| Crystal | Symmetry | Method | Remark | Electron effective mass [electron masses] |
|---|---|---|---|---|
| Zn4As2IBr | I-4, no. 82 | PBEsol | - | 0.10 |
| Cu3AlGa2S6 | C2/m, no. 12 | r2SCAN | doubtful | 0.33 |
| In2S2Se | R-3m | LDA | - | 0.21 |
| Cs3SO4F | P-43m, no. 215 | vdW-DF2 | - | 0.41 |
| MgHgZn3Se5 | R3m, no. 160 | PBEsol | - | 0.06 |
| RbNaS | F-43m, no. 216 | r2SCAN | - | 0.34 |
| CsYIn2I2Br4 | P1, no. 1 | PBEsol | - | 0.53 |
| Sr4CaTe5 | I4/mmm, no. 139 | WC | doubtful | 0.35 |
| Ag3VS2Te2 | Cmm2, no. 35 | PBEsol | doubtful | 1.38 |
| AuCoS2 | R-3m, no. 166 | r2SCAN | - | 0.51 |
| Cu8SF6 | R-3, no. 148 | AK13 | - | 0.78 |
| Cs2TlVSe4 | I-42m | PBEsol | - | 1.28 |
| NaAgMgSiTe4 | I-4 | HISS | - | 0.69 |
| Ca8SeSTe6 | Pmm2, no. 25 | r2SCAN+D3(BJ) | - | 0.53 |
| Cs3Au2Br | Immm, no. 71 | PBEsol | - | 0.48 |
| In3GaBi4S4 | P1, no. 1 | BEEF-vdW | - | 0.17 |
| LuInN2 | I41/amd, no. 141 | LDA | - | 0.16 |
| Cs2CaCd2Te4 | C2/m | r2SCAN | - | 0.42 |
| Cs2ZnSnCl6 | Fm-3m, no. 225 | PBEsol | - | 0.31 |
| Rb2NaInI4 | P2/m, no. 10 | r2SCAN | - | 0.55 |
| MoW3O12 | P1, no. 1 | HSE06 | doubtful | 0.62 |
| ScSn2NbO6 | Amm2 | LDA | doubtful | 0.38 |
| BeZn2CdTe4 | P-42m, no. 111 | PBEsol | - | 0.13 |
| Sr3Sc2O5S | P4/mmm, no. 123 | N12 | - | 0.82 |
| Rb2SF4Cl2 | I4/m, no. 87 | HSE06 | doubtful | 1.60 |
| Rb3Sc2AlSb3H3 | R3, no. 146 | GAM | doubtful | 1.30 |
| Zn2SnGeN4 | I-4, no. 82 | PBEsol+D3(BJ) | - | 0.11 |
| Ge3Se5O | P1, no. 1 | LDA | - | 0.55 |
| RbMgBiCl6 | P312 | r2SCAN | - | 1.38 |
| ScInAl2N4 | Cm, no. 8 | TASK | - | 0.67 |
| NaAlSTe | I212121, no. 24 | r2SCAN | - | 0.30 |
| RbMg4P2As | P4/mmm, no. 123 | LDA | - | 0.35 |